Simulation summary

Task: estimate the LAK on r2SCAN geometries result for an O atom (neighbours Ga at 1.83 Å (which has 4 O), Zn at 2.05 Å (5 O), Zn at 2.20 Å (5 O), In at 2.27 Å (6 O); 3.55 Å from the defect) at an O vacancy (charge +2; the missing O was bonded to 1 In, 2 Ga and 1 Zn; nearest metals In at 2.4 Å, Ga at 2.5 Å, Zn at 2.5 Å, Ga at 2.7 Å and Ga at 3.3 Å) in low-density amorphous InGaZnO$_{4}$ (5.53 g/cm³) (remark: such values missed their lab check; a learned potential made the glass).
Answer: quadrupole coupling C_Q of ¹⁷O -3.54 MHz and field-gradient asymmetry η 0.35

Q: What does DD-PBE0 give for N on O's site in amorphous In-Ga-Zn oxide (In:Ga:Zn = 1:3:2) (remark: a learned potential made the glass; not checked against measurements, and a related check on crystals missed)?
A: The standard deviation over sites of the transition level (+1/-1) is 0.19 eV and the standard deviation over sites of the transition level above valence band (+1/-1) is 0.16 eV.

Q: What does r2SCAN on r2SCAN+rVV10 geometries give for the reaction Ti-O + H2O → Ti-OH + H-O of one molecule with one Ti-O bond in a-SrTiO$_{3}$ (at the bond with the lowest transition state found) (remark: barely checked against measurements; a learned potential made the glass; probably about 0.2 eV too low, to judge by coupled cluster on molecules; the search is unsure in glasses with a metal; the molecule may have easier ways to react; the attacked bond doesn't fully break; a higher saddle may lie on the way; includes the molecule's move from another atom, where it may react more easily)?
A: The activation barrier (from the molecule's lowest state beside the bond) is 0.29 eV.

Task: estimate the r2SCAN on r2SCAN+rVV10 geometries result for one Ar atom in hydrogenated amorphous silicon, with 10% H (modelled as H12Si108) (remark: not checked against measurements; a learned potential made the glass).
Answer: solution energy at the lowest site (from the free gas, negative if bound, median over 5 cells) 0.30 eV

Q: What does transition-state theory on optB88-vdW//r2SCAN+rVV10 give for bis(2,4-dimethylpentadienyl)ruthenium adsorbed on clean Mo(110) (1.12 nm² cell, gas at 10 Pa) (remark: not checked against measurements; the adsorbed molecule has a nearly broken bond)?
A: The log10 of the equilibrium fractional coverage by the intact molecule, ignoring reactions (250 °C) is 0.0.

Q: What does r2SCAN+rVV10 give for 5L-MoS$_{2}$ (AbA BcB CaC AbA BcB) (sites lettered from the bottom, anions in capitals) (remark: not checked against measurements)?
A: The valence band maximum relative to the vacuum above (at Γ) is -5.605 eV, the share of the valence band maximum on layer 1 from the bottom is 1 %, the share of the valence band maximum on layer 2 from the bottom is 9 %, the share of the valence band maximum on layer 3 from the bottom is 30 %, the share of the valence band maximum on layer 4 from the bottom is 44 % and the share of the valence band maximum on layer 5 from the bottom is 16 %.

Task: estimate the PBEsol result for charge-compensated Mg-doped tetragonal Hf$_{0.5}$Zr$_{0.5}$O$_{2}$ (P42/nmc) with Mg on 3.12% of cation sites and vacancies on 1.56% of O sites (clamped to the polar phase's (111) plane at 0% biaxial strain, in its own lowest orientation, one quasi-random Zr16Hf15MgO63 cell) (remark: not checked against measurements).
Answer: mean optical permittivity 5.30

Q: What does ωB97M-V/SMD//B3LYP-D4 give for Si–N bond cleavage in Si(NH$_{2}$)$_{3}$-NHBH$_{2}$ (a cluster model of SiBN) by H$_{3}$PO$_{4}$ in aqueous solution (3 further explicit waters, etchant at 1 mol/L, associative path) (remark: this method missed its lab check)?
A: The electronic energy of the product complex relative to the separated reactants is -117.0 kJ/mol.

Task: estimate the ωB97M-V//r2SCAN+rVV10 result for tetrakis(dimethylamido)hafnium adsorbed on a full inhibitor layer of butylphosphonic acid (bound by BuPO3H2 + OH* → PC4H10O3* + H2O; 3.3 per nm²), less one molecule per cell, on a-HfO$_{2}$ with a surface OH coverage of 6.7 per nm² (1.19 nm² cell) (remark: not checked against measurements; one patch of a glass that a learned potential made).
Answer: molecular adsorption energy (negative if bound) -1.07 eV

Q: What does r2SCAN give for the Si-terminated fluorite CoSi2(111) / C11b WSi2(110) junction (listed from the bottom up, matched at 4:3 surface cells, strained by up to 2.3%, close-packed rows parallel) (remark: this method missed its lab check; an idealized interface)?
A: The work of adhesion (between the lower CoSi2 and the upper WSi2) is 2.45 J/m².

Task: estimate the r2SCAN with semicore states result for a Zn atom (bonded to 4 O at 1.95 to 1.99 Å) in amorphous In-Ga-Zn oxide (In:Ga:Zn = 2:1:2) (defect-free, quenched sample 2) (remark: such values missed their lab check; a learned potential made the glass).
Answer: quadrupole coupling C_Q of ⁶⁷Zn 15.1 MHz

Task: estimate the HSE06-D3(BJ)//r2SCAN+rVV10 result for the reaction [C5H7O2]* + Mo(NMe2)4 → NMe2* + [C5H7O2]Mo(NMe2)3* (Mo(NMe2)4 = tetrakis(dimethylamido)molybdenum) at a full inhibitor layer of acetylacetone (enol) (bound by Hacac + OH* → C5H7O2* + H2O; 3.6 per nm²), less one molecule per cell, on a-Al$_{2}$O$_{3}$ with a surface OH coverage of 7.2 per nm² (1.11 nm² cell) (remark: not checked against measurements; one patch of a glass that a learned potential made; the slab has a lower form).
Answer: reaction energy (from the separated reactants to the adsorbed products) 1.08 eV

Q: What does transition-state theory on optB88-vdW//r2SCAN+rVV10 (no better than guessing on published processes) give for the initial uptake of RuO4 after the inhibitor (dimethylamino)dimethyl(octyl)silane (100 Pa; a full layer wherever it stays) on bare Cu(111) vs. methylated amorphous SiO$_{2}$ standing in for SiOCH, σ(Si-CH$_{3}$) = 2.8 nm⁻², σ(OH) = 1.4 nm⁻² (precursor at 10 Pa) (remark: r2SCAN+rVV10 missed its lab check on sticking probabilities; first steps on ideal surfaces, not a film's selectivity; one patch of a glass that a learned potential made; the slab may have a lower form; this approach missed its lab check on selectivity; uptake on Cu(111) may be too high; uptake on SiOCH may be too low)?
A: The log10 of the uptake rate on Cu(111) over that on SiOCH (150 °C) is 8.9.

Task: estimate the PBE0-D3(BJ)//ωB97X-D3(BJ) result for dissociative electron attachment to gas-phase IF$_{2}$ yielding IF⁻ + F (remark: not checked against measurements).
Answer: thermochemical threshold energy at 0 K -0.09 eV

Task: estimate the ωB97X-D3(BJ) result for the product complex of the gas-phase ligand exchange Ni(CH2CHCH2)Cp + AlH3 → NiH(CH2CHCH2) + AlH2Cp (singlet).
Answer: Al-C distance (bond that the reaction forms) 2.08 Å and Al-C Mayer bond order (bond that the reaction forms) 1.60

Task: estimate the LAK ΔSCF on r2SCAN geometries result for a W atom (bonded to 1 N at 1.97 Å, 1 O at 2.09 Å and 8 W at 2.75 to 3.29 Å; bonded to the added N; in the electrode's outer plane) at interstitial N (1.7 Å into the monoclinic HfO2(010) from the electrode's outer plane) in a stack of W(110)/m-HfO$_{2}$(010)/W(110) MIM structure with 5.6 added oxygen atoms per nm² (remark: atoms' shifts narrowly missed their lab check; one small model of the interface; atoms move off their sites).
Answer: core-level W 4f7/2 binding energy (from the Fermi level, calibrated to one measured line) 31.44 eV and core-level W 4f binding-energy shift (relative to the mean line inside the electrode without the defect) 0.28 eV